| crystal | space group | system | theory | remark | result |
|---|---|---|---|---|---|
| gas-phase dissociative ionization e⁻ + HfCl3(OMe) → HfCl3 + OCH3⁺ (rearranged) + 2 e⁻ | - | - | CCSD(T)//ωB97X-D3(BJ) | not checked against measurements | thermochemical threshold energy at 0 K 12.59 eV |
| amorphous InGaZnO4 surface with OH at an areal density of 6.9 nm⁻² | - | surface O atom (bonded to H and Ga, and to Si of the adsorbate; 1.4 Å below the adsorbate-free surface's top heavy atom) beside intact adsorbed SiH3(NMe2), coverage = 0.86/nm2 | HSE06 ΔSCF on r²SCAN+rVV10 geometries | its lab check passed, but had no case like this; one small patch, and a learned potential made the glass; the surface is metastable, as it has a lower form; partly dissociated, with a bond stretched by over 18% | core-level O 1s binding energy (from the vacuum level of the adsorbate-free surface, calibrated to one measured line) 537.24 eV; core-level O 1s binding-energy shift (relative to the substrate's own line) 2.70 eV |
| GaN (gallium mononitride) | - | Zn dopant on a Ga site (ZnGa), charge 0, spin 1/2, about Cs symmetry, nucleus: N with 3 Ga at 1.91 to 1.93 Å and 1 Zn at 1.99 Å, 3.32 Å from the atom with the most spin, mean of 2 alike | r²SCAN on HSE06 geometries | in a test radical the isotropic part was over 25% off the all-electron value | isotropic ¹⁴N hyperfine coupling a 3.31 MHz; axial ¹⁴N hyperfine coupling b (A∥ = a + 2b) 2.83 MHz |
| bare W(110) | - | C atom (in C2H6N; bonded to 3 H and N; one of 2 alike) of reacted Ta(NMe2)5 (split into C8H24N4Ta (on W) and C2H6N (on W)), coverage 0.88 per nm² | r²SCAN on r²SCAN+rVV10 geometries | other products may be lower | Bader charge of C (ground state) 0.33 e; Bader charge of C (with the core hole, counting its charge) -0.80 e; adsorbate's gain of Bader electrons with the core hole (which overstates the charge transfer) 0.60; range of the initial-state C 1s shifts over the like atoms (highest less lowest) 0.22 eV |
| gas-phase dissociation SeCl(OMe)⁻ → SeCl⁻ + OCH3 | - | - | ωB97M-V//ωB97X-D3(BJ) | not checked against measurements | dissociation energy at 0 K 1.55 eV |
| the gas-phase dissociative ionization e⁻ + Ru(MeCp)2 → Ru(MeCp) + MeCp⁺ + 2 e⁻ | - | - | PBE0-D3(BJ)//ωB97X-D3(BJ) | not checked against measurements; a ground state's spin is unsure | thermochemical threshold energy at 0 K 13.73 eV |
| dissociation of gaseous BrCl into Br and Cl atoms | - | - | r²SCAN-D4//ωB97X-D3(BJ) | not checked against measurements | bond dissociation energy at 0 K 2.24 eV |
| InAs (indium monoarsenide) | No. 216 | As substituting for In at an intrinsic stacking fault (ISF) on (111), charge state 0, relative to its bulk site | HSE06 on r²SCAN geometries (VASP) | not checked against measurements | site energy (0.4 Å from the fault's middle towards the cation face, in hexagonal stacking) -0.051 eV; site energy (3.1 Å from the fault's middle towards the anion face, in hexagonal stacking) -0.009 eV |
| amorphous SiO2 with 4.1 OH per nm² | - | etch step (*O)3Si(OH) + HF(g) + NH3(g) → (*O)3SiF + H2O(g) + NH3(g) (HF replacing OH, with NH3 as the proton's relay), at a site where one Si atom starts bonded to O at 1.59, O at 1.61, O at 1.64, O at 1.65 Å, 1.45 nm² cell | RPBE//r²SCAN+rVV10 | not checked against measurements; one patch of a glass that a learned potential made; one site of one small amorphous model; the surface is metastable, as it has a lower form | co-adsorption energy of both molecules before reaction (negative if bound) -1.20 eV; reaction energy (from the separated reactants to the separated products) -0.38 eV; reaction energy (from the separated reactants to the adsorbed products, before desorption) -0.80 eV; desorption energy of both gaseous products 0.42 eV |
| gas-phase reaction Cu(hfac)2 → Cu(hfac)(CF3) + CF3C(O)CHCO | - | hfac: hexafluoroacetylacetonate | PBE0-D3(BJ) | not checked against measurements | reaction enthalpy at 298 K 248.7 kJ/mol; reaction entropy at 298 K and 1 bar 238 J/(mol K) |
| Pt5Ga3 | Cmmm | r2SCAN structure, axes c < a < b | r²SCAN+SOC + Boltzmann transport with a constant mean free path | the same calculation in r2SCAN missed its lab check; the lattice has imaginary phonons at 295 K in one or more functionals; so anisotropic that a polycrystal's value can lie far from the mean | apparent carrier density from the size of the mean Hall coefficient at 295 K 2.17 ×10²² cm⁻³; Hall mobility at 295 K per nm of mean free path 1.95 cm²/(V s) |
| gas-phase reaction Ru(C2H5)Cp(CO)2 → RuHCp(CO)2 + C2H4 | - | - | transition-state theory on ωB97M(2)//PBE0-D3(BJ) with Lindemann falloff | the same calculation in ωB97M-V missed its lab check on main-group rates; a bond opens before this saddle, over an unknown barrier | log10 of an upper bound on the rate constant in s⁻¹ (300 °C, in 100 Pa of N2) -5.3 |
| amorphous In-Ga-Zn oxide (In:Ga:Zn = 5:1:6) | - | O atom (bonded to 3 In and 1 Zn; 2.44 Å from the defect) at an O vacancy holding two H (charge 0; as two H on metals; the missing O was bonded to 1 In and 3 Zn; nearest metals Zn at 1.9 Å, Zn at 1.9 Å, In at 2.1 Å, Zn at 2.2 Å and In at 3.6 Å) | HSE06 on r²SCAN geometries | such values missed their lab check; a learned potential made the glass | quadrupole coupling C_Q of ¹⁷O 3.03 MHz |
| GaAs (gallium monoarsenide) | - | Si-H pair (Si_Ga–H_i), charge 0, atom: Si with 1 H at 1.53 Å and 4 As at 2.39 to 2.80 Å, part of the defect | r²SCAN | - | Bader charge of Si (ground state) 1.55 e |
| wurtzite Al0.75Sc0.25N with Zn on 8.33% of the cation sites and O on 8.33% of the anion sites | - | stress-free, one quasi-random Al32Sc12Zn4N44O4 cell | r²SCAN+rVV10 | - | longitudinal sound speed along c at open circuit 8.88 km/s |
| SiH3-SiH3 + NH3 reaction in water (Si–Si cleavage, cluster model of Si) | - | 3 extra explicit H2O, [etchant] = 1 M, direct route, no adduct | ωB97M-V/SMD//B3LYP-D4 | this method missed its lab check | gas-phase electronic part of the Gibbs energy barrier at 25 °C 115.5 kJ/mol; continuum solvation part of the Gibbs energy barrier at 25 °C -12.5 kJ/mol; zero-point part of the Gibbs energy barrier at 25 °C -7.7 kJ/mol; thermal enthalpy part of the Gibbs energy barrier at 25 °C -2.3 kJ/mol; entropic (-TΔS) part of the Gibbs energy barrier at 25 °C 50.9 kJ/mol |
| Nb(N(CH3)2) adsorbed on Si-terminated NbSi2(10-12) | - | - | RPBE//rev-vdW-DF2 | the same calculation in rev-vdW-DF2 missed its lab check | formation energy (against Nb(s), CH4(g), NH3(g) and H2(g)) 1.29 eV |
| clean monoclinic ZrO2(-111) surface | - | C atom (bonded to H and 2 C; one of 3 alike) of intact adsorbed pyridine, coverage = 0.75/nm2 | r²SCAN ΔSCF on r²SCAN+rVV10 geometries | not checked against measurements | core-level C 1s binding-energy shift (relative to C bonded to H and 2 C in gaseous pyridine, 1.39 and 1.39 Å from its heavy neighbours) 0.11 eV; initial-state part of the C 1s shift (relative to C bonded to H and 2 C in gaseous pyridine, 1.39 and 1.39 Å from its heavy neighbours) 1.23 eV; final-state (screening) part of the C 1s shift (relative to C bonded to H and 2 C in gaseous pyridine, 1.39 and 1.39 Å from its heavy neighbours) -1.12 eV |
| amorphous SiN:H network in which H makes up 20% of the atoms (Si44N62H26 cell) | - | one NH3 molecule | transition-state theory on rev-vdW-DF2 on r²SCAN+rVV10 geometries | not checked against measurements; the glass is a bond-switching model; may hold only below about 10^0 Pa; for the intact gas, which may also react with the glass; uncertain by an order of magnitude or more; a real film may be far more permeable; in some cells a lower path may be missing | log10 of the permeability in mol/(m s Pa) (dilute gas, 25 °C, median over 5 cells) -48.0 |
| Si DB (Ge, O and Si back bonds) + Cl near the interface of HfO2/SiO2 with Si0.5Ge0.5(001) pseudomorphic to Si | - | 0.6 Å deep in Si0.5Ge0.5, from interface 1 at its top (001) face bordering SiO2 | r²SCAN | one site in one model; the site was built around H, so may be tight; a lower structure may be missing; not checked against measurements | passivation reaction energy (negative if exothermic) exchanging atoms with Cl2 molecules (Fermi level at mid-gap of Si0.5Ge0.5) -2.68 eV; passivation reaction energy (negative if exothermic) from HCl, releasing 1/2 H2 (Fermi level at mid-gap of Si0.5Ge0.5) -1.71 eV |
| α-aluminum(III) oxide | No. 167 | F-vacancy pair (FO–VAl), charge 0, spin 1, about C1 symmetry, nucleus: O with 3 Al at 1.87 to 1.94 Å, with the most spin, mean of 2 alike | HSE06 | - | isotropic ¹⁷O hyperfine coupling a -24.6 MHz; axial ¹⁷O hyperfine coupling b (A∥ = a + 2b) -61.2 MHz; quadrupole coupling eQVzz/h of ¹⁷O -13.2 MHz; field-gradient asymmetry η 0.22; net spin on the atom (in its Voronoi cell) 0.788 electrons; net s spin on the atom (in its PAW sphere) 0.012 electrons |
| 2H-tungsten(IV) selenide | - | Ti dopant on a W site (TiW) | DD-RSH-CAM | less sure for a partly filled d or f shell; this method missed its lab check | transition level above valence band (-1/-2) 0.81 eV; transition level below conduction band (-1/-2) 0.69 eV |
| the aqueous half-reaction [VOCl(H2O)4]⁺ + H⁺ + e⁻ ⇌ [VCl(OH)(H2O)4]⁺ | - | - | ωB97M-V/C-PCM//B3LYP-D4 with no outer waters | the same calculation in ωB97M-V/SMD missed its lab check | standard reduction potential vs SHE 0.59 V |
| bare monoclinic HfO2(-111) | - | C atom (in C4F5; bonded to 2 C) of reacted hexafluorobutadiene (split into C4F5 (on Hf and O) and F (on Hf)), coverage 0.76 per nm² | PBEsol ΔSCF on r²SCAN+rVV10 geometries | its lab check passed, but had no case like this; other products may be lower | core-level C 1s binding energy (from the vacuum level of the adsorbate-free surface, calibrated to one measured line) 290.47 eV |